{"compound": "aqueous equilibrium [La(H2O)9]³⁺ ⇌ [La(OH)(H2O)7]²⁺ + H2O + H⁺", "method": "ωB97M-V/C-PCM//B3LYP-D4 with no outer waters and a literature proton hydration energy", "remark": "the same calculation in ωB97M-V/SMD missed its lab check", "pKa value at 25 °C": 7.9}
{"compound": "low-cristobalite SiO2(101) with 4.9 single silanol groups per square nanometre", "system": "reaction O-HfCl3* + MeNH2 → O-HfCl2(NHMe)* + HCl (co-reactant's ligand exchange; following O-H* + HfCl4 → O-HfCl3* + HCl; the grafted Hf is bonded to one O and one OH of the surface), 1.63 nm² cell", "method": "rev-vdW-DF2//r2SCAN+rVV10", "remark": "r2SCAN+rVV10 missed its lab check on barriers; a lower path may exist; the saddle may be that of another motion", "energy barrier measured from the adsorbed state [eV]": 1.90, "ΔETS with reactants at infinite separation as reference [eV]": 0.63, "backward barrier from the adsorbed products [eV]": 0.11, "maximum uphill energy along the full pathway through desorption, from any state to any later one [eV]": 2.07}
{"compound": "Si22C22O33H66 supercell representing low-k OSG (SiCOH) with one terminal methyl per Si", "system": "reaction Si-O + NH3 → Si-NH2 + H-O of one molecule with one Si-O bond, lowest found in a search over such bonds", "method": "r2SCAN on r2SCAN+rVV10 geometries", "remark": "the same calculation in r2SCAN+rVV10 missed its lab check on reaction energies; the glass is a bond-switching model", "reaction energy relative to the gas-phase molecule and the pristine glass (negative = exothermic) [eV]": 0.06}
{"compound": "bare NiSi(010) slab cut from the Pnma cell with b as its shortest edge", "system": "reaction [C4H9S]* + HfCl4 → Cl* + [C4H9S]HfCl3 at a full inhibitor layer of butanethiol (bound by BuSH → C4H9S* + H*; 4.4 per nm²), less one molecule per cell,, 1.13 nm² cell", "method": "r2SCAN+rVV10", "remark": "not checked against measurements; from a constrained structure, not a true saddle; the reference layer relaxed to a lower form; the slab has a lower form", "ΔE‡ relative to the separated reactants [eV]": -0.92, "reaction barrier from the adsorbed state [eV]": 0.48}
{"compound": "non-crystalline Al2O3 with 7.2 surface OH groups per square nanometer", "system": "reaction MoCl5 → MoCl4* + Cl* at a full inhibitor layer of hexanethiol (bound by HexSH + OH* → C6H13S* + H2O; 4.5 per nm²), 1.11 nm² cell", "method": "optB88-vdW//r2SCAN+rVV10", "remark": "not checked against measurements; a higher saddle may lie on the way; a surface atom is drawn up, over an unknown barrier; an unconfirmed saddle; one patch of a glass that a learned potential made; the slab has a lower form", "ΔE‡ relative to the separated reactants [eV]": 1.08, "reaction barrier from the adsorbed state [eV]": 1.80, "increase in TS energy caused by the inhibitor, relative to the uninhibited surface, each at its best site [eV]": 2.66}
{"compound": "formation of Al(CH3CH(CH2)CH3)3Cl* and Cu* from Al(CH3CH(CH2)CH3)3* and CuCl* on the Al-terminated (001) facet of θ-phase CuAl2", "method": "harmonic transition-state theory on RPBE//rev-vdW-DF2", "remark": "only an estimate, as no saddle converged; further bonds break past the saddle", "log10 k_fwd (s⁻¹ per site, unit coverages) at 200 °C": -4.3, "log10 k_fwd (s⁻¹ per site, unit coverages) at 300 °C": -1.6, "log10 k_fwd (s⁻¹ per site, unit coverages) at 400 °C": 0.3}
{"compound": "wurtzite gallium(III) nitride", "system": "Ga vacancy adjacent to a F interstitial (V_Ga–F_i), charge -1, spin 1/2, about C1 symmetry, nucleus: Ga with 4 N at 1.93 to 1.95 Å, 1.93 Å from the atom with the most spin", "method": "PBEsol on HSE06 geometries", "remark": "the isotropic part lacks core polarization", "isotropic hf interaction constant a of ⁶⁹Ga [MHz]": -71.2, "dipolar hyperfine coupling T(⁶⁹Ga) (A∥ = A_iso + 2T) [MHz]": 2.93}
{"compound": "gas-phase dissociative ionization e⁻ + BMe(OH) → B(OH)⁺ + CH3 + 2 e⁻", "method": "PBE0-D3(BJ)//ωB97X-D3(BJ)", "remark": "not checked against measurements", "thermodynamic threshold (T = 0 K) [eV]": 12.10}
{"compound": "adsorbate-free β-Ga2O3(010)", "system": "S atom (in C2H5S; bonded to C, and to 2 Ga of the surface) of reacted EtSH (split into C2H5S (on Ga) and H (on O)), coverage 0.73 per nm²", "method": "r2SCAN on r2SCAN+rVV10 geometries", "remark": "the surface is metastable, as it has a lower form; other products may be lower", "ground-state q_Bader(S) [e]": -0.49, "Bader atomic charge q(S) in the core-hole final state, hole charge counted [e]": -0.31, "gain in QTAIM electron population of the adsorbate due to the core hole (exaggerates the charge transfer)": 0.44}
{"compound": "Ru(0001) with 1.0×10¹⁴ O/cm² on its terrace", "system": "etch step *RuO2 + *O → RuO3(g) (the Ru is an adatom, and takes O from the terrace), 1.01 nm² cell", "method": "r2SCAN+rVV10", "interatomic Ru-O distance in the activated complex (bond made by the reaction) [angstrom]": 2.05, "Ru-O interatomic distance at the saddle point, shorter of two bonds the reaction breaks [angstrom]": 2.63, "Ru-O distance at the transition state, a bond that the reaction breaks, longer of two [angstrom]": 4.18, "lower bound on ν‡, the imaginary frequency at the saddle point [cm^-1]": 117}
{"compound": "gas-phase dissociative ionization e⁻ + InMe2(NCO) → InMe(NCO) + CH3⁺ + 2 e⁻", "method": "B2GP-PLYP-D3(BJ)//ωB97X-D3(BJ)", "remark": "not checked against measurements", "thermodynamic threshold (T = 0 K) [eV]": 12.38}
{"compound": "Sc substituting for Al at the coincidence interface of Al3Sc(111) with N-terminated WC-type TaN(0001)", "system": "one antisite atom per 0.87 nm², matched at 1:4 surface cells, rotated by 0°, TaN strained by -1.6% and -1.6%", "method": "RPBE", "remark": "not checked against measurements; an idealized interface, with no sites tried inside the TaN", "solute segregation energy to the energetically preferred site from a substitutional site in bulk Al3Sc (negative if bound) [eV]": -1.59}
{"compound": "low-density a-InGaZnO4 (ρ = 4.75 g/cm³)", "system": "In atom (neighbours O at 2.06, 2.18, 2.25 and 2.32 Å; H at 1.72 Å; nearest metal Zn at 3.11 Å; 1.72 Å from the defect) at interstitial H (charge -1; as H on metal; nearest metals In at 1.7 Å, Zn at 3.2 Å, Ga at 3.4 Å, Ga at 3.7 Å and Zn at 3.8 Å)", "method": "LAK on r2SCAN geometries", "remark": "such values missed their lab check, which had only other elements; a learned potential made the glass; usually not the lowest form at this charge", "C_Q (e²qQ/h) of ¹¹⁵In [MHz]": -462, "EFG tensor asymmetry": 0.46}
{"compound": "amorphous In-Ga-Zn-O (In:Ga:Zn = 2:2:1)", "system": "Ga atom (bonded to 4 O at 1.84 to 1.87 Å) (the lower in coupling of 2 such), defect-free, quenched sample 8", "method": "r²SCAN", "remark": "such values missed their lab check; a learned potential made the glass", "gallium-71 quadrupolar coupling C_Q [MHz]": 6.3, "EFG tensor asymmetry": 0.87}
{"compound": "Si-terminated TiSi(210) (unit cell with b < c < a) with an adsorbed layer of OH", "system": "0.97 nm² cell", "method": "rev-vdW-DF2", "remark": "not checked against measurements; at best metastable in rev-vdW-DF2", "mean energy of formation per adsorbate from H2O(g) and H2(g) at 8.2 per nm² [eV]": -0.93, "mean energy of formation per adsorbate from H2O(g) and H2(g) at 10.3 per nm² [eV]": -0.89}
{"compound": "4H-silicon carbide", "space_group": "P63mc", "system": "substitutional Ga impurity at the C site (Ga_C), 4H polytype, hexagonal (h) C site, charge +2, 3 unpaired electrons", "method": "HSE", "remark": "its small supercell probably lowers the symmetry; from a small supercell, whose images affect the defect strongly", "Ga self-force constant along the softest principal axis [eV/Å²]": 15.5, "on-site IFC of Ga (intermediate axis) [eV/Å²]": 15.7, "on-site IFC of Ga (stiffest axis) [eV/Å²]": 15.8}
{"compound": "an isolated pair of neutral As and Sn atoms", "system": "lowest electronic state found, classical scattering by the repulsive part of the potential, by centre-of-mass energy", "method": "scalar-relativistic LDA", "remark": "not checked against measurements", "momentum-transfer cross section at 100 eV [Å²]": 4.58, "momentum-transfer cross section at 300 eV [Å²]": 2.96, "momentum-transfer cross section at 1000 eV [Å²]": 1.67, "momentum-transfer cross section at 3000 eV [Å²]": 0.872}
{"compound": "freestanding (-111)-oriented monoclinic HfO2 (P21/c) thin film with a thickness of 6 cation layers", "system": "bare, doped with 2 Sc for Hf and 1 O vacancy per 44 Å² cell, dopants in the middle layers", "method": "r2SCAN+rVV10", "remark": "not checked against measurements", "solution energy (taking up bixbyite Sc2O3 and giving off monoclinic HfO2) [eV per Sc]": 0.832, "magnitude of the doping-induced change in the vacuum-level step [eV]": 0.13}
{"compound": "the reaction SiH3SiH2SiH2* → SiH3SiH2* + SiH2* on Si-terminated ZrSi2(021) (axes c < a < b)", "method": "harmonic transition-state theory on rev-vdW-DF2", "remark": "this method missed its lab check on barriers", "decadic logarithm of the forward rate coefficient in s⁻¹ at 200 °C": 7.4, "decadic logarithm of the forward rate coefficient in s⁻¹ at 300 °C": 8.4, "decadic logarithm of the forward rate coefficient in s⁻¹ at 400 °C": 9.1, "log10 of the reverse reaction rate per site in s⁻¹ at unit coverages and 300 °C": 3.4}
{"compound": "gas-phase reaction Ti(NHEt)(NMe2)3 → Ti(NMe2)3 + NHEt", "method": "PBE0-D3(BJ)", "remark": "not checked against measurements", "BDE_298 [kJ/mol]": 337.2, "ΔS_rxn at 298 K and 1 bar [J/(mol K)]": 177}
{"compound": "otherwise H-covered Si(110)", "system": "band of the Si-H stretch of SiH bonded to Si (one mode per cell) at the reacting site after the step SiH3* → SiH* + H2(g) (at two bonded surface atoms (Si-SiH3 and Si-H)), 1.3 nm² cell", "method": "r2SCAN+rVV10", "remark": "the product may have lower forms", "harmonic frequency [cm^-1]": 2021, "Morse-corrected vibrational frequency [cm^-1]": 1942, "vibrational wavenumber in the harmonic approximation with hydrogen exchanged for deuterium [cm^-1]": 1453}
{"compound": "La,Ga-codoped t-ZrO2 (P42/nmc) with 3.12% La and 3.12% Ga on the cation sublattice and 1.56% of O sites vacant for charge compensation", "system": "stress-free, one quasi-random Zr30LaGaO63 cell", "method": "LDA", "remark": "the same calculation in r2SCAN+rVV10 missed its lab check", "orientationally averaged static dielectric constant, clamped cell": 34.0, "minimum principal static dielectric constant (clamped, constant strain)": 29.3, "intermediate principal value of the clamped static dielectric tensor": 31.2, "largest principal static dielectric constant at fixed strain": 41.5}
{"compound": "H2O on C(100)-(2×1):H with one H per dimer carbon", "system": "coverage 0.99 per nm², intact", "method": "r2SCAN+rVV10", "closest nonbonded H···H contact between adsorbate and surface [angstrom]": 2.16, "largest Δd(O-H) on adsorption [angstrom]": 0.002}
{"compound": "gas-phase reaction Sb(SiMe3)3 → Sb(SiMe3)2 + SiMe3", "method": "a collision-limit estimate on r2SCAN-D4//PBE0-D3(BJ)", "remark": "not checked against measurements", "common logarithm of an upper bound on the high-pressure-limit rate constant in s⁻¹ at 200 °C": -6.9, "common logarithm of an upper bound on the high-pressure-limit rate constant in s⁻¹ at 300 °C": -2.1, "common logarithm of an upper bound on the high-pressure-limit rate constant in s⁻¹ at 400 °C": 1.2}